{"formula": "Mn2Ni", "sg": "I4/mmm", "case": "no spin", "xc": "r²SCAN", "volumetric mass density [g/cm^3]": 8.82, "cohesive energy E_c [eV atom⁻¹]": 3.23, "DOS at the Fermi level [per eV per atom]": 1.317}
{"formula": "intermetallic LiCoSn4", "sg": "I4/mcm", "xc": "GGA-PBEsol", "volumetric mass density [g/cm^3]": 7.62, "E_compound − E_competing phases [meV atom⁻¹]": -4, "DOS at the Fermi level [per eV per atom]": 0.32}
{"formula": "Sc5Sb4Te", "sg": "I4/m", "xc": "r²SCAN+rVV10", "volumetric mass density [g/cm^3]": 5.55, "E_compound − E_competing phases [meV atom⁻¹]": 2, "cohesive energy E_c [eV atom⁻¹]": 4.67, "DOS at the Fermi level [per eV per atom]": 0.26}
{"formula": "palladium carbide Pd32C", "sg": "Pm-3m", "case": "ISPIN = 1", "xc": "r²SCAN+rVV10", "volumetric mass density [g/cm^3]": 11.85, "cohesive energy E_c [eV atom⁻¹]": 4.52, "DOS at the Fermi level [per eV per atom]": 1.801}
{"formula": "Ag2SnTe2S", "sg": "Cc", "xc": "r²SCAN", "volumetric mass density [g/cm^3]": 5.70, "cohesive energy E_c [eV atom⁻¹]": 2.96}
{"formula": "V4As3", "sg": "C2/m", "xc": "r²SCAN", "volumetric mass density [g/cm^3]": 6.54, "E_compound − E_competing phases [meV atom⁻¹]": -4, "cohesive energy E_c [eV atom⁻¹]": 4.52, "DOS at the Fermi level [per eV per atom]": 0.42}
{"formula": "magnesium vanadium oxide Mg2V4O9", "sg": "C2/c", "xc": "r²SCAN", "volumetric mass density [g/cm^3]": 4.44, "E_compound − E_competing phases [meV atom⁻¹]": 24, "cohesive energy E_c [eV atom⁻¹]": 5.92}
{"formula": "sodium zinc antimonide Na3ZnSb3", "sg": "C2/m", "xc": "r²SCAN+rVV10", "volumetric mass density [g/cm^3]": 4.41, "E_compound − E_competing phases [meV atom⁻¹]": 40, "cohesive energy E_c [eV atom⁻¹]": 2.31, "DOS at the Fermi level [per eV per atom]": 0.10}